{"compound": "Th₃Ge₂", "space_group": "No. 127", "system": "biaxially strained by -0.75% in the (001) plane", "method": "r2SCAN+SOC", "density of states within about 0.2 eV of the Fermi level [states/eV per atom]": 0.809}